[ωB97M-V//ωB97X-D3(BJ)] gas-phase elimination of atomic oxygen from AlOF⁺ yielding AlF⁺ (remark: not checked against measurements): dissociation energy at 0 K = 3.53 eV
[ωB97M-V//ωB97X-D3(BJ)] loss of neutral OH from HfCl2(OH)2⁻ to form HfCl2(OH)⁻ in the gas phase (remark: not checked against measurements): dissociation energy at 0 K = 4.90 eV